AlN(101̄0) with every top-layer Al capped by one OH group and every top-layer N capped by one H, recoil ejection of Al from the surface, PKA: Al with 4 Al–N bonds to the surface, depth from topmost atom: 3.09 Å, E_PKA = 24.74 eV, direction: outward normal, cell: 0.93 nm², temperature: 0 K, one trajectory | r²SCAN molecular dynamics | peak pull-back force F_max(Al): 6.30 eV/Å | upward displacement of the Al atom at maximum force: 0.63 Å | exit angle relative to the surface normal as the aluminum breaks free: 52 ° | in-plane kinetic energy of Al on leaving the surface: 1.86 eV | kinetic energy Ek of the slab as the aluminum atom comes free of the surface: 4.85 eV | maximum displacement magnitude among slab atoms when the Al recoil has just cleared the surface: 1.38 Å